Computed values

crystal, symmetry, case, functional, result
CuVO3, P-1, "temperature: 600, bands: hse06, carriers: electrons, doping: 19", "strained cells' levels (r2SCAN, without spin-orbit coupling)", deformation potential constant E_1 for electrons 0.7 eV
Cd3S4Zn, #215, -, strained cells' stresses (r2SCAN+rVV10), AMSET input longitudinal modulus 93 GPa
In3Te2(01-18), #166, -, r²SCAN, work function Φ 4.3 eV
monoclinic O3SiZn pyroxene, -, -, DD-r2SCANH with spin-orbit coupling, difference between the lowest direct and fundamental band gaps (E_dir − E_g) in DD-r2SCANH 0.15 eV
CdS4Zn3, #121, "bands: hse06, direction: fastest, kelvin: 300, field: 100, length: 50", ensemble Monte Carlo (on r2SCAN's valleys corrected by HSE06), maximum electron drift velocity 1.94 10⁷ cm/s; field strength at which the electron drift velocity rises to 90% of its maximum 56 kV/cm; electric field at peak electron drift velocity 71 kV/cm; electron drift velocity reduction from E_peak to 2E_peak 34 %; electron drift velocity v_d at E = 100 kV/cm 1.66 10⁷ cm/s; average energy per electron in an electric field of 100 kV/cm 0.881 eV
C3OS4Y8, #166, -, anisotropic Eliashberg theory in r2SCAN, "anisotropic Eliashberg Tc with the r2SCAN functional (incl. SOC correction, if any) 0.0 K"
MnRbTe2, #119, -, r²SCAN, formation energy per atom -0.7 eV atom⁻¹
H3LiNi2O14P4, #9, -, derived from displacements and Berry phases for the dielectric response (r2SCAN+U), mean infrared-active phonon frequency 311 cm^-1